DFT results

DFT (r2SCAN) run on hexagonal BaBe₃O₄ (P6₃22) finished: formation energy from the elements = -2.94 eV atom⁻¹
DFT (r2SCAN) run on tetragonal Co₅Ge₇Rh₁₆ (P4/mmm) finished: formation energy from the elements = -0.30 eV atom⁻¹
DFT (r2SCAN) run on CaGe3 (Cmcm) finished: formation energy from the elements = -0.24 eV atom⁻¹
r2SCAN+rVV10 run on monoclinic germanium (Ge) (P2/m) finished: formation energy from the elements = 0.04 eV atom⁻¹
DFT (r2SCAN) run on monoclinic CoNiPt (P2/m) finished: formation energy from the elements = -0.07 eV atom⁻¹
hybrid DFT (HSE06) run on ScHf4TaO12 (P21) finished: formation energy from the elements = -3.52 eV atom⁻¹
r2SCAN0 run on triclinic Ba₁₆CuHf₃O₂₄ (P-1) finished: formation energy from the elements = -2.88 eV atom⁻¹
DFT (r2SCAN) run on trigonal BHf₅N₃ (P3m1) finished: formation energy from the elements = -1.40 eV atom⁻¹
r2SCAN+rVV10 run on MgNiIn4Al4F30 (P-1) finished: formation energy from the elements = -3.19 eV atom⁻¹
DFT-PBEsol run on tetragonal Ge₅KNi₅Sr₂ (P4/nmm) finished: formation energy from the elements = -0.46 eV atom⁻¹
r2SCAN+rVV10 run on anti-ThCr2Si2-type BiLa₂O₂ finished: formation energy from the elements = -2.96 eV atom⁻¹
DFT (r2SCAN) run on scheelite-type yttrium orthovanadate finished: formation energy from the elements = -3.27 eV atom⁻¹
DFT (r2SCAN) run on orthorhombic In₂O₁₁Zn₈ (Immm) finished: formation energy from the elements = -1.60 eV atom⁻¹
DFT (r2SCAN) run on trigonal Ge₂RuS₁₄Sm₆ (P3) finished: formation energy from the elements = -1.73 eV atom⁻¹
DFT (r2SCAN) run on monoclinic Ir₂La₃O (C2/c) finished: formation energy from the elements = -1.48 eV atom⁻¹
DFT (r2SCAN) run on hexagonal Pd₃Pt₃Sn₂ (P6₃/mmc) finished: formation energy from the elements = -0.43 eV atom⁻¹